First-principles data

Formula; Symmetry; Method; Lowest optical phonon at the zone centre (negative if imaginary) [cm⁻¹]
hexagonal Mo₃InS₃; P6₃/m; PET-MAD-S 1.6 (machine-learned potential); 13.56
rhombohedral NbSn₂S₆; R3̄; rVV10; -102.0
monoclinic ordered AlP₀.₈As₀.₂; Cm; MACE-MPA-0 (machine-learned potential); 102.0
tetragonal Mg₃WRh₄; I4/mmm; GGA-PBEsol; 127.0